- orthorhombic Sn₃Ge₃N₈ (space group Imm2): HSE06 (remark: doubtful: two programs disagree under PBEsol) enthalpy of formation 0.22 eV per atom
- Ta2NbW9 (space group Immm): r2SCAN enthalpy of formation -0.08 eV per atom
- orthorhombic BeZnS₂ (space group Pmc2₁): r2SCAN enthalpy of formation -1.09 eV per atom
- Lu4As2SbBi (space group P2/m): PBEsol enthalpy of formation -1.15 eV per atom
- monoclinic Ti₄V₂Co₅Ir (space group Cm): PET-OMat-S (machine-learned potential) enthalpy of formation -0.36 eV per atom
- monoclinic LaLuCu₂O₅ (space group Cm): MACE-MPA-0 (machine-learned potential) enthalpy of formation -2.32 eV per atom
- trigonal RhCu₃Al₆ (space group P3m1): SG4 (remark: doubtful: it includes the strain energy of another functional's geometry) enthalpy of formation -0.38 eV per atom
- monoclinic MgZnGaPN₄ (space group Pc): HSE06 enthalpy of formation -0.69 eV per atom
- monoclinic SiTeI (space group C2/m): PET-MAD-S 1.6+D3(BJ) (machine-learned potential) enthalpy of formation -0.35 eV per atom
- MgAg3ZnGa (space group P21/m): r²SCAN+SOC enthalpy of formation -0.05 eV per atom
- orthorhombic CdZnO₂ (space group Pna2₁): optPBE-vdW (remark: doubtful: it includes the strain energy of another functional's geometry) enthalpy of formation -1.37 eV per atom
- Sc2SbS (space group Pnma): PBEsol enthalpy of formation -1.49 eV per atom